DFT results

We ran SevenNet-l3i5 (machine-learned potential) on FePtV₆ (space group Pm3̄, cubic) and found that its longitudinal acoustic velocity (polycrystalline average) is 5.738 km s⁻¹, its v_t (polycrystal) is 2.502 km s⁻¹ and its Debye temperature Θ_D from the average sound velocity is 356.6 K.